Calculations on reacted ZrCp(NMe2)3 (turned into C11H24N3Zr (with H from the slab, on O)) on hydroxylated (001) surface of anatase TiO<sub>2</sub> with 4.7 terminal OH groups per nm² (surface coverage 0.78 nm⁻²) with r2SCAN on r2SCAN+rVV10 geometries (remark: the real surface's full reconstruction is left out; other products may be lower) yield a shift of the vacuum level by the adsorbate (relative to the adsorbate-free surface) of -0.66 eV.
With r2SCAN ΔSCF on r2SCAN+rVV10 geometries, we obtain for a surface Ti atom (bonded to 7 Si, and to F of the adsorbate; 0.1 Å above the adsorbate-free surface's top heavy atom) beside reacted SF4 (split into S (on Si and Ti), 3 × F (on Ti) and F (on Si and Ti)) on clean (001) face of TiSi<sub>2</sub> in the C54 structure (surface coverage 0.64 nm⁻²) (remark: its lab check passed, but had no case like this; the thin slab distorts; the surface is metastable, as it has a lower form; other products may be lower) a core-level Ti 2p3/2 binding-energy shift (relative to the substrate's own line) of 1.15 eV, an initial-state part of the Ti 2p3/2 shift (relative to the substrate's own line) of 1.36 eV and a final-state (screening) part of the Ti 2p3/2 shift (relative to the substrate's own line) of -0.21 eV.
With r2SCAN meta-GGA, we obtain for a free-standing 0.44 nm thick (101) film of Al3Zr (I4/mmm) (D023 structure, 9 atomic layers, both faces Al-terminated and cut 0.49 Å above the next Al layer, 300 K, current along [010], by projection on atomic spheres) (remark: the relaxation wasn't fully converged; magnetic here, unlike the bulk, perhaps spuriously; functionals differ widely on its moments) a share of the ballistic conductance (layer 1 from the top, Al) of 4.7 %, a share of the ballistic conductance (layer 2 from the top, Al) of 4.0 %, a share of the ballistic conductance (layer 3 from the top, Al) of 2.9 %, a share of the ballistic conductance (layer 4 from the top, Zr) of 37.1 % and a share of the ballistic conductance (layer 5 from the top, Al) of 2.8 %.
Calculations on Ag at the Σ7 symmetric tilt GB with (321) boundary plane and [-111] rotation axis in fcc Rh (solute coverage of one atom per 0.81 nm²) with r2SCAN meta-GGA (remark: not checked against measurements; the host has moments that may be an artifact) yield a free-surface segregation energy from a substitutional site in bulk Rh (negative if bound) (solute at its most stable site on either fracture surface) of -1.65 eV.